Mg3CdO4 (space group No. 221), (111) biaxial strain, ε = -1%; r²SCAN; strain energy per atom: 2.870 meV/atom; avg. in-plane stress (+ = tension): -3.521 GPa
ScIn3N4 (space group No. 156), (0001) biaxial strain, ε = -0.8%; GGA-PBEsol; strain energy per atom: 1.598 meV/atom; avg. in-plane stress (+ = tension): -1.936 GPa
NiCO3 (space group R-3c), +1% biaxial strain in the (0001) plane, other dimensions held; SevenNet-0 (machine-learned potential); strain energy per atom: 2.117 meV/atom; avg. in-plane stress (+ = tension): 3.595 GPa
HfZrSeS3O2, sheet, +2% biaxial strain in its plane; PET-OMat-S (machine-learned potential); strain energy per atom: 6.276 meV/atom; mean in-plane stress (σxx + σyy)/2 (negative in compression): 2.191 N/m
Sn2S3Se (space group No. 44), +1.5% (001) biaxial strain, out-of-plane dimension fixed; GGA-PBEsol; strain energy per atom: 2.512 meV/atom; avg. in-plane stress (+ = tension): 1.302 GPa
In4As3P (space group P-43m), +2.4% biaxial strain in the (001) plane; PW91; strain energy per atom: 6.748 meV/atom; avg. in-plane stress (+ = tension): 1.601 GPa
WNbAl10 (space group No. 149), uniaxial strain ε = -3% along [0001]; GGA-PBEsol; strain energy per atom: 10.51 meV/atom; σ_uniaxial (tensile > 0): -7.161 GPa
14H-carborundum, +1.5% (10-10) biaxial strain, out-of-plane dimension fixed; GGA-PBE; strain energy per atom: 7.892 meV/atom; avg. in-plane stress (+ = tension): 7.880 GPa
Cd2HgTe3 (space group No. 21), +3% (001) biaxial strain, out-of-plane dimension fixed; GGA-PBE; strain energy per atom: 13.08 meV/atom; avg. in-plane stress (+ = tension): 1.921 GPa
SiGe9 (space group No. 44), (100) biaxial strain, ε = -1.5%; SevenNet-l3i5 (machine-learned potential); strain energy per atom: 3.784 meV/atom; avg. in-plane stress (+ = tension): -1.741 GPa
Ba2Ag2PBi (space group P-6m2), -0.75% biaxial strain in the (11-20) plane; GGA-PBEsol; strain energy per atom: 0.780 meV/atom; avg. in-plane stress (+ = tension): -0.594 GPa
GeSi7 (space group No. 160), +1.6% (0001) biaxial strain, out-of-plane dimension fixed; Tersoff (force field); strain energy per atom: 7.706 meV/atom; avg. in-plane stress (+ = tension): 3.592 GPa